First-principles data

Within GGA-PBEsol, the neutral H interstitial in trigonal NiO6P2 in #162 (cell size N_atoms = 27) (remark: not the ground state) is found to have a net μ_spin per cell of 5 Bohr magnetons and a largest atomic spin magnetic moment of 1.456 Bohr magnetons.